Simulation summary

LAK gives triclinic BeZnIBr3 (P1, #1) (remark: doubtful: it includes the strain energy of another functional's geometry) a mixing enthalpy with respect to I222 BeZnI4 and I222 BeZnBr4 of 3.311 meV per atom.

optB88-vdW predicts that Rh2Cu3 (I4/mmm) (remark: doubtful) has a magnetic moment of 0.14 μB/atom.